DFT results

monoclinic CuNbO$_3$ [C2/m]
functional: r2SCAN
density: 4.71 g/cc
energy relative to competing phases: 49 meV per atom
cohesive energy E$_c$: 5.90 eV atom⁻¹

Ho3TaO7 [P1]
functional: r2SCAN
density: 9.27 g/cc
energy relative to competing phases: 18 meV per atom